Formula, Case, Functional, Ge(central)–Si(leaving) Wiberg index, IAO net charge q(Ge) of the central atom [e], net atomic charge of the leaving Si from IAO population analysis [e]
second transition state in the aqueous cleavage of the Ge-Si bond of Ge(SiH3)(OH)2-SiH3 (a cluster model of SiGe) by OH⁻ with N(CH3)4⁺, "3 further explicit waters, etchant at 1 mol/L, its parts already together, associative path; at this point: Ge-Si breaks", ωB97M-V/SMD//B3LYP-D4, 0.18, 1.25, -0.28